Calculated properties

crystal & space group & system & theory & remark & result \\
\hline
Cl-covered Si(110) & - & reaction SiH3(g) + Cl* → SiH3Cl(g) (abstraction by a radical) at a surface Si atom, 1.25 nm² cell & RPBE//r²SCAN+rVV10 & r2SCAN+rVV10 missed its lab check on barriers; a barrierless path may exist; includes the strain of a crowded layer & activation energy with respect to the adsorbed reactant 0.07 eV; TS energy vs. separated reactants 0.15 eV; backward barrier from the adsorbed products 1.42 eV; overall energy barrier including desorption (largest rise from any state to a later one) 0.15 eV \\
Al(Me-amd) adsorbed on Ru(10-11) & - & Me-amd: N,N'-dimethylacetamidinate & rev-vdW-DF2 & - & Bader charge on the adsorbate (net) 0.59 e; change in work function due to adsorption of one adsorbate per 0.93 nm² -1.29 eV; maximum harmonic vibrational wavenumber of the adsorbate 3026 cm^-1 \\
alpha-quartz SiO$_2$ & P3$_2$21 & substitutional arsenic impurity at the oxygen site (As$_{O}$), N↑ − N↓ equivalent to 1 μB at q = +2 and 0 μB at q = +1, higher-lying local minimum at q = +1 & DFT-r2SCAN & it has rearranged away from the named sites; a lower electronic state was found; a lower state was found; such barriers missed their lab check, and real ones can be far lower & ΔE$_b$ for hole capture, q = +1 (classical, from potential energy curves along the configuration coordinate) 0.60 eV; non-radiative hole-capture barrier by Marcus theory, starting from charge state +1 0.53 eV \\
amorphous Si3N4 with 4.3 NH2 and 4.3 NH per nm² & - & trichloro(cyclopentadienyl)hafnium adsorbed on a full inhibitor layer of acetic acid (bound by AcOH + NH2* → C2H3O2* + NH3; 4.3 per nm²), less one molecule per cell,, 1.16 nm² cell & transition-state theory on rev-vdW-DF2//r²SCAN+rVV10 & not checked against measurements; one patch of a glass that a learned potential made; the slab has a lower form; with estimated vibrations & Arrhenius E$_a$ for molecular desorption at 250 °C 1.17 eV; log10 k$_{des}$ (k$_{des}$ in s⁻¹) for desorption of the intact molecule at 150 °C 5.5; log10 k$_{des}$ (k$_{des}$ in s⁻¹) for desorption of the intact molecule at 250 °C 8.2; log10 k$_{des}$ (k$_{des}$ in s⁻¹) for desorption of the intact molecule at 350 °C 10.0 \\
η-MgZn2 & P63/mmc & r2SCAN structure & LAK + Boltzmann transport with a constant relaxation time & the same calculation in r2SCAN missed its lab check on Hall coefficients for a constant mean free path; a component's sign depends on the scattering that is assumed & ordinary Hall coefficient for B ∥ a and ω$_{cτ}$ ≪ 1 at 295 K (R$_H$ < 0 for electrons) 10.2 ×10⁻¹⁰ m³/C; ordinary part of the weak-field Hall coefficient at 295 K for H//c (R$_H$ < 0 if electron-like) 4.22 ×10⁻¹⁰ m³/C; ordinary R$_H$ at 295 K (low-field limit, directional average, negative if electron-like) 8.18 ×10⁻¹⁰ m³/C \\
Ga-doped polar orthorhombic Hf$_{0.5}$Zr$_{0.5}$O$_2$ (Pca2₁) with Ga on 6.25% of cation sites and charge-compensating vacancies on 1.56% of O sites & - & (111)-oriented film at -1% biaxial strain, single Hf$_{15}$Zr$_{15}$Ga$_2$O$_{63}$ special quasirandom structure, lowest unconstrained polarization-switching path found for 32 formula units & r²SCAN+rVV10 & - & volume per cation at the transition state 33.42 Å^3; computed bandgap (at the transition state) 4.01 eV \\
intermediate in the gas-phase ligand metathesis HfI$_4$ + Al(CH$_3$)$_3$ → Hf(CH$_3$)I$_3$ + Al(CH$_3$)$_2$I & - & spin multiplicity 1, containing both the breaking and the forming bonds & ωB97X-D3(BJ) & - & entropy minus the summed entropies of the isolated reactants, all at 1 bar and 298 K -189.8 J/(mol K); additional inter-reactant Hf–Al bond distance 2.79 Å; Mayer bond order of the extra hafnium–aluminum bond connecting the two reactant fragments 0.17; additional inter-reactant Hf–C bond distance 2.59 Å; Mayer bond order of the extra hafnium–carbon bond connecting the two reactant fragments 0.40; overall charge on the first reactant's atoms by Hirshfeld (stockholder) partitioning -0.07 e \\
amorphous InGaZnO4 of low density (5.24 g/cm³) & - & In atom (with a share of the trapped electrons; neighbours O at 2.20 and 2.57 Å; nearest metal In at 3.46 Å; 2.91 Å from the defect) at interstitial H (charge -1; as a hydroxyl; nearest metals Zn at 2.4 Å, Zn at 2.4 Å, Ga at 2.6 Å, In at 2.9 Å and In at 3.5 Å) & DFT-r2SCAN & a learned potential made the glass; it may ionize in a larger cell; metals trap two of the electrons, and in HSE06 such forms are almost never as stable as charge +1 & excess s-electron population in the atomic sphere over that of the same atom in the absence of the defect 0.43 \\
the reaction SiH3F* → SiH2F* + H* on Si-terminated C49-TiSi2(021) (axes a < c < b) & - & - & RPBE//rev-vdW-DF2 & the reactant is unbound in this method, so this means little & activation energy from the adsorbed reactant 0.26 eV \\
O vacancy near the interface between amorphous HfO$_2$ and monolayer WSe$_2$, HfO$_2$ on top & - & 3-coordinated site (all Hf) in amorphous HfO$_2$, 6.3 Å away from interface 2 & TASK & one site in one model; shallow levels aren't counted; the defect moves or rebonds away from this site; a lower structure may be missing & q (stable for all E$_F$ in the 1L-WSe$_2$ gap) 2 e \\
α-SnO & P4/nmm & interstitial Cl & DFT-HSE06 & a lower state may be missing; this method missed its lab check & highest stable charge q 1 e; lowest thermodynamically stable charge state 0.00 e \\
dissociation of adsorbed BHBr into adsorbed BH and Br on Mo(321) & - & - & harmonic transition-state theory on r²SCAN+rVV10//rev-vdW-DF2 & the same calculation in rev-vdW-DF2 missed its lab check on barriers & log10(k$_1$/s⁻¹), forward step, T = 200 °C 12.2; log10(k$_1$/s⁻¹), forward step, T = 300 °C 12.3; log10(k$_1$/s⁻¹), forward step, T = 400 °C 12.3; common logarithm of the rate constant of the back reaction in s⁻¹ per site, at 300 °C and unit coverages -4.0 \\
TeO$_2$(OH)$_2$⁻(g) → TeO$_2$(OH)⁻(g) + OH(g) & - & - & ωB97M-V//ωB97X-D3(BJ) & not checked against measurements & 0 K dissociation energy 1.09 eV \\
thermal ALD of IrAl on Al/Ir-terminated IrAl(110) from Ir(C2H4)2Cp, then Al(CH3)2Cl, then H2 & - & doses: 10 Pa for 2 s then 100 Pa for 10 s then 100 Pa for 10 s, with 5 s purges & a mean-field microkinetic model on r²SCAN+rVV10//rev-vdW-DF2 (worse than guessing on published processes) & this model missed its lab check; the model has no sink for the precursor's carbon, so any that stays limits growth; no growth of IrAl; that may be false, as this functional puts deposition too far uphill; not yet steady & net growth per cycle of aluminum at a deposition temperature of 100 °C 0.00 atoms/nm²; net growth per cycle of iridium at a deposition temperature of 100 °C 0.0081 atoms/nm² \\
interstitial O in amorphous In-Ga-Zn oxide (In:Ga:Zn = 3:1:1) & - & at a site where it rests at charge 0 as a peroxide ion, with O bonded to Zn at 2.01 Å, Zn at 2.01 Å, Zn at 2.09 Å, and O bonded to Zn at 1.95 Å, In at 2.42 Å, Zn at 2.46 Å & HISS & a learned potential made the glass; not checked against measurements, and a related check on crystals missed; a single hole may be bound too weakly; one site in one model & charge-state transition level (0/−) under the CBM 0.47 eV; charge-state transition level (−/2−) under the CBM 1.70 eV; charge-state transition level (0/−) referenced to the VBM 2.83 eV; charge-state transition level (−/2−) referenced to the VBM 1.60 eV \\
NiSi & Pnma & free-standing 0.84 nm thick (001) film, 12 atomic layers, both faces Si-terminated and cut 0.59 Å above the next Ni layer & RPBE on rescaled r²SCAN geometries & this method missed its lab check on elements' work functions & work function Φ 4.38 eV \\